1. AgCu$_2$Sb$_4$ [R$\bar{3}$m, no. 166]: DFT-PBEsol min. optical phonon freq. at Γ (imag. as negative) 48.01 1/cm
2. RhCo$_4$ [I4/m, no. 87]: PET-OMat-S (machine-learned potential) volume 11.7 Å3/atom